Computed values

| Compound | Space group | System | Functional | Remark | Photon energy at α = 1 × 10⁴ cm⁻¹ [eV] |
|---|---|---|---|---|---|
| TlPaS₃ (thallium protactinium sulfide) | Pm3̄m, cubic | gap: HSE06, wavelength: 589, thickness: 500 | r²SCAN+rVV10 with independent particles and HSE06's gap, where absorption reaches 1 per μm | - | 2.19 |
| Cs2LiIr(CN)6 | Fm-3m | gap: HSE06, wavelength: 589, thickness: 500 | r²SCAN+rVV10 with independent particles and HSE06's gap, where absorption reaches 1 per μm | by direct transitions alone, 0.42 eV above the indirect gap | 7.14 |
| Cs2CuVS4 | Fddd | gap: HSE06, wavelength: 589, thickness: 500 | r²SCAN+rVV10 with independent particles and HSE06's gap, where absorption reaches 1 per μm | by direct transitions alone, 0.37 eV above the indirect gap | 2.66 |
| Ba3TaVO8 | P-3 | gap: HSE06, wavelength: 589, thickness: 500 | r²SCAN with independent particles and HSE06's gap, where absorption reaches 1 per μm | 0.40 eV above the gap | 5.04 |
| InLiP₂Se₆ | P3̄1c, trigonal | gap: G0W0, wavelength: 475, thickness: 500 | r²SCAN+rVV10 with independent particles and G0W0's gap, where absorption reaches 1 per μm | by direct transitions alone, 0.65 eV above the indirect gap | 2.88 |
| YBH₄Br₂ | I222, orthorhombic | gap: G0W0, wavelength: 589, thickness: 500 | r²SCAN+rVV10 with independent particles and G0W0's gap, where absorption reaches 1 per μm | by direct transitions alone, 0.62 eV above the indirect gap | 6.43 |
| Li₅Fe₃O₈ (lithium iron oxide) | F222, orthorhombic | gap: HSE06, wavelength: 589, thickness: 500 | r²SCAN+U with independent particles and HSE06's gap, where absorption reaches 1 per μm | by direct transitions alone, 0.12 eV above the indirect gap | 2.02 |
| NaRhO2 | Fd-3m | gap: G0W0, wavelength: 589, thickness: 500 | r²SCAN with independent particles and G0W0's gap, where absorption reaches 1 per μm | - | 3.15 |
| RbTl3Br2Cl2 | R-3m | gap: HSE06, wavelength: 589, thickness: 500 | r²SCAN+rVV10 with independent particles and HSE06's gap, where absorption reaches 1 per μm | - | 3.62 |
| RhNbO₄ (rhodium niobium oxide) | P1̄, triclinic | gap: HSE06, wavelength: 589, thickness: 500 | r²SCAN with independent particles and HSE06's gap, where absorption reaches 1 per μm | by direct transitions alone, 0.15 eV above the indirect gap | 1.78 |
| Sn₃NaSbTe₅ | R3m, rhombohedral | gap: HSE06, wavelength: 589, thickness: 500 | r²SCAN+rVV10 with independent particles and HSE06's gap, where absorption reaches 1 per μm | - | 0.48 |
| Cs2P3 | Fmmm | gap: HSE06, wavelength: 589, thickness: 500 | r²SCAN with independent particles and HSE06's gap, where absorption reaches 1 per μm | by direct transitions alone, 0.43 eV above the indirect gap | 1.81 |